Computed values

compound	symmetry	case	method	remark	result
CoNi3Cu2Al6	Amm2	neutral Ni vacancy (site 1 of 3), 24-atom cell	PBEsol	-	density of states within about 0.4 eV of the Fermi level 0.396 states/eV per atom
Ti2Rh	I4/mmm	Na substituting for Rh, 1 in 9	r²SCAN	-	density of states within about 0.4 eV of the Fermi level 0.626 states/eV per atom
VNi$_2$Ga	P6$_3$/mmc	neutral N interstitial defect, 32-site supercell	PBEsol	-	density of states within about 0.4 eV of the Fermi level 0.723 states/eV per atom
Ti$_5$Ge$_3$	P6$_3$/mcm	Cu incorporated on the Ge sublattice, 1 of 12 replaced	HSE06	-	density of states within about 0.4 eV of the Fermi level 0.432 states/eV per atom
MgYAg$_6$	C2/m	-	EV93	-	density of states within about 0.4 eV of the Fermi level 0.392 states/eV per atom
antiperovskite Fe$_3$ZnC	-	neutral vacancy on the C sublattice, 35-site supercell	r²SCAN	-	density of states within about 0.4 eV of the Fermi level 0.667 states/eV per atom; spin polarisation near the Fermi level -52.20 %; net spin moment of the cell 51.69 μB; largest spin moment on one atom 2.585 μB
VSi$_2$	P3$_2$12	-	AM05	-	density of states within about 0.4 eV of the Fermi level 0.471 states/eV per atom
ScZr4In5	P4/mmm	neutral C interstitial, 40-atom cell	OFR2	-	density of states within about 0.4 eV of the Fermi level 0.678 states/eV per atom
FeNi6	I4/mmm	Li substituting for Ni (site 3 of 3), 16.7% Li	optB86b-vdW	-	density of states within about 0.4 eV of the Fermi level 1.223 states/eV per atom; spin polarisation near the Fermi level -42.80 %; net spin moment of the cell 5.043 μB; largest spin moment on one atom 2.508 μB
Ni$_4$Cu$_3$Al$_7$	Amm2	-	HSEsol	-	density of states within about 0.4 eV of the Fermi level 0.196 states/eV per atom
phi-AgIn$_2$	I4/mcm	Ga incorporated on the Ag sublattice, 1 of 8 replaced	HSE06	-	density of states within about 0.4 eV of the Fermi level 0.326 states/eV per atom
TaSn$_3$S$_6$Se$_2$	-	neutral vacancy on the S sublattice (site 6 of 6) in a sheet, 36-site supercell	r²SCAN	-	density of states within about 0.4 eV of the Fermi level 0.231 states/eV per atom
Mg$_3$Y$_4$Ga	P4/mmm	Ag incorporated on the Mg sublattice (next to 6 Mg and 8 Y), 1 of 12 replaced	HSE06	-	density of states within about 0.4 eV of the Fermi level 0.666 states/eV per atom
2H-NbS2	P63/mmc	Ga substituting for Nb, 1 in 8	HSE06+D3(BJ)	-	density of states within about 0.4 eV of the Fermi level 0.322 states/eV per atom
Co2ZnGe	P4/mmm	-	HSEsol	-	density of states within about 0.4 eV of the Fermi level 0.367 states/eV per atom
MgNi$_6$Ge$_6$	P6/mmm	-	PBEsol	-	density of states within about 0.4 eV of the Fermi level 0.469 states/eV per atom
Ba$_2$Au$_5$As$_3$	C222	Pb incorporated on the Au sublattice (site 4 of 4), 1 of 15 replaced	HSE06	-	density of states within about 0.4 eV of the Fermi level 0.304 states/eV per atom
LuCuAs2	P4/nmm	Mn substituting for Cu, 1 in 8	vdW-DF-cx	-	density of states within about 0.4 eV of the Fermi level 0.233 states/eV per atom; spin polarisation near the Fermi level 5.02 %; net spin moment of the cell 4.393 μB; largest spin moment on one atom 3.503 μB
Fe$_6$CoPt	I4/mmm	Au incorporated on the Pt sublattice, 1 of 4 replaced	r²SCAN	-	density of states within about 0.4 eV of the Fermi level 0.493 states/eV per atom; spin polarisation near the Fermi level -47.38 %; net spin moment of the cell 77.15 μB; largest spin moment on one atom 3.035 μB
TaNbNi$_2$Pt$_2$	Pmm2	-	HSE06	-	density of states within about 0.4 eV of the Fermi level 0.470 states/eV per atom
Hf$_3$TiCr$_2$Ir$_2$	I4mm	-	optPBE-vdW	-	density of states within about 0.4 eV of the Fermi level 0.833 states/eV per atom; spin polarisation near the Fermi level -34.05 %; largest spin moment on one atom 1.000 μB; energy of mixing from Hf2CrIr and Ti2CrIr in the P4/mmm structure 23.14 meV/atom
Ta$_3$RuSe$_8$	Cm	I incorporated on the Se sublattice (site 2 of 4), 1 of 16 replaced	OFR2	doubtful: a reported test of magnetic order or of stability may not show what is said of it	density of states within about 0.4 eV of the Fermi level 0.322 states/eV per atom
Ti3ZnAl	C2/c	Hg substituting for Al, 1 in 6	r²SCAN	-	density of states within about 0.4 eV of the Fermi level 0.887 states/eV per atom
CaPtSb	Pnma	Si incorporated on the Sb sublattice, 1 of 8 replaced	r2SCAN+SOC	-	density of states within about 0.4 eV of the Fermi level 0.370 states/eV per atom